crystal & space group & method & remark & mixing energy relative to HfZrTiS₆ and HfZrTiTe₆ in the P312 structure [meV atom⁻¹] \\
\hline
HfZrTiTeS5 & P1 & r2SCAN+rVV10 & doubtful: it includes the strain energy of another functional's geometry & 12.07 \\